monoclinic HfZrO₄ [Pc, No. 7], Cu_Hf center, polar orthorhombic phase, Hf and Zr in alternate (001) planes, charge 0, spin 3/2, about C1 symmetry, nucleus: O with 1 Cu at 1.96 Å and 2 Zr at 2.03 to 2.15 Å, 1.96 Å from the atom with the most spin
functional: PBEsol on HSE06 geometries
remark: a lower, rearranged state exists
a_iso(¹⁷O): -15.4 MHz
¹⁷O dipolar hyperfine coupling T (A∥ = a_iso + 2T): -10.8 MHz
eQV_zz/h at the ¹⁷O nucleus: -4.74 MHz
local spin population from Voronoi analysis: 0.207 electrons